{"compound": "diamond cubic Si", "space_group": "Fd-3m", "system": "Al on Si's site next to interstitial Ni, charge -1", "method": "r2SCAN", "remark": "such values missed their lab check; one k-point can split like atoms by about 0.3 eV; the frozen core may make Si's shifts 10 to 20% too large", "initial-state chemical shift of the Si 2p binding energy with respect to the defect-free host, averaged over 2 atoms located 3.6 Å from the center of the defect [eV]": -0.34, "initial-state chemical shift of the Si 2p binding energy with respect to the defect-free host, averaged over 2 atoms located 3.9 Å from the center of the defect [eV]": -0.25, "initial-state Si 2p core-level binding energy shift relative to the pristine crystal for an atom 4.0 Å from the defect center [eV]": -0.24, "initial-state chemical shift of the Si 2p binding energy with respect to the defect-free host, averaged over 2 atoms located 4.4 Å from the center of the defect [eV]": -0.31, "initial-state Si 2p core-level binding energy shift relative to the pristine crystal for an atom 4.6 Å from the defect center [eV]": -0.26}